RaSb2F12 in C2 by r²SCAN+rVV10 -> computed minimum direct energy gap 5.96 eV, computed energy gap including spin-orbit interaction 5.95 eV
gamma-Y2Si2O7 in P21/c by DFT (r2SCAN) -> computed minimum direct energy gap 5.68 eV